- Ba2YFe3O8 in P4/mmm: DFT-r2SCAN (remark: not the ground state) density of states within about 0.4 eV of the Fermi level 0.181 states/eV per atom, spin polarisation near the Fermi level -57.99 %, largest spin moment on one atom 3.843 μB; vs experimental value: ordered moment = 3.8 μB (for Fe, 10 K, neutron diffraction)
- Zr3TaWC5 (zirconium tantalum tungsten carbide) in Cm: DFT-HSE06 density of states within about 0.4 eV of the Fermi level 0.206 states/eV per atom
- TiAl3-type Pd3In in I4/mmm, Tl-for-In substitution (TlIn), 1 of 8 replaced: DFT-r2SCAN density of states within about 0.4 eV of the Fermi level 0.479 states/eV per atom
- VRu4Si3 in P4/mmm, neutral Ru-on-V antisite, 32-atom cell: DFT-r2SCAN density of states within about 0.4 eV of the Fermi level 0.409 states/eV per atom, spin polarisation near the Fermi level 51.83 %, net spin moment of the cell 3.07 μB, largest spin moment on one atom 1.286 μB
- Mo3VS5Se3 in P3m1, neutral S-on-Mo antisite (site 1 of 3), 36-atom cell: rVV10 density of states within about 0.4 eV of the Fermi level 0.275 states/eV per atom, spin polarisation near the Fermi level -15.82 %, net spin moment of the cell 2.476 μB, largest spin moment on one atom 0.750 μB
- Ti2Al in P-62m, neutral Al vacancy, 36-atom cell: r2SCAN+D3(BJ) density of states within about 0.4 eV of the Fermi level 0.840 states/eV per atom
- C4 Hf3 N1 Zr2 in R-3m: rMS-RPBEl density of states within about 0.4 eV of the Fermi level 0.160 states/eV per atom
- La8Au6LiCu in Fmm2: WC density of states within about 0.4 eV of the Fermi level 0.947 states/eV per atom
- Ba2CaRuO6 in I4/m: DFT-PBEsol (remark: not the ground state) density of states within about 0.4 eV of the Fermi level 0.413 states/eV per atom, spin polarisation near the Fermi level 58.75 %, shear modulus (Hill average) 40.94 GPa, Young's modulus (Hill average) 110.4 GPa, elastic constant C11 192.0 GPa, elastic constant C12 94.72 GPa
- WH (tungsten hydride) in P-3m1: r2SCAN+SOC density of states within about 0.4 eV of the Fermi level 0.338 states/eV per atom
- Ru-Sn compound RuSn2 in I4/mcm: SOGGA11 density of states within about 0.4 eV of the Fermi level 0.645 states/eV per atom
- As2 Fe3 P2 Ru1 Y2 in C2: DFT (LDA) density of states within about 0.4 eV of the Fermi level 0.587 states/eV per atom
- NbS in P-6m2, Fe substituting for Nb, 25% Fe: DFT-HSE06 density of states within about 0.4 eV of the Fermi level 0.350 states/eV per atom, spin polarisation near the Fermi level -16.73 %, net spin moment of the cell 3.145 μB, largest spin moment on one atom 3.295 μB
- Hf-Pd-Ni-Al compound HfPdNiAl in P63mc: r2SCAN+rVV10 density of states within about 0.4 eV of the Fermi level 0.501 states/eV per atom
- Mo-Al compound MoAl5 in P6322, Pd-for-Al substitution (PdAl) (site 3 of 3), 1 of 40 replaced: MS1 density of states within about 0.4 eV of the Fermi level 0.235 states/eV per atom
- Ag2 Sb1 Sn1 Te4 in P2/m, neutral Ag-on-Sb antisite (AgSb), 32-atom simulation cell: DFT-HSE06 density of states within about 0.4 eV of the Fermi level 0.301 states/eV per atom